Simulation summary

Within ωB97X-D3(BJ), the gas-phase ligand exchange Ni(Me-amd)2 + AlH3 → NiH(Me-amd) + AlH2(Me-amd) (Me-amd: N,N'-dimethylacetamidinate) is found to have a Ni-H distance (new bond, first product) of 1.54 Å, a Mayer bond order (MBO) of the newly formed Ni–H bond in the first product of 0.98, a Hirshfeld partial charge on the Ni atom of the first product of 0.29 e, a newly formed Al–N bond distance in product 2 of 1.93 Å, a BO_Mayer(Al–N) of the new bond in product 2 of 1.31 and a q_Hirshfeld(Al) in product 2 of 0.39 e.